Crystal, Space group, Functional, Compression modulus [GPa]
RaLu2O4, Fd-3m, r2SCAN+rVV10, 120
TbAsO4, I41/a, PBE, 143
ZnMoN2, P63/mmc, r2SCAN, 272
LaPdZn4Si2, P4/mmm, r2SCAN, 95
Yb2AlSi2, Immm, r2SCAN, 75
ScAlSi, Cmcm, PBE, 97
NbSiN3, P3m1, r2SCAN+rVV10, 105
silver(III) oxide, Fdd2, r2SCAN+rVV10, 106